| crystal | space group | case | functional | result |
|---|---|---|---|---|
| cotunnite-type CaF2 | - | uniaxial [010] strain of -3%, laterally clamped | PBEsol | hole conductivity effective mass (directional harmonic mean) 2.124 m₀; total energy per atom referenced to zero strain 5.309 meV per atom; σ (uniaxial, tension positive) -4.014 GPa |
| trigonal ScGe2SbTe5 | P3m1, No. 156 | ε_biax = +2.4% in the (0001) plane, all other strains zero | LDA | conduction-band effective mass 0.25 m₀ |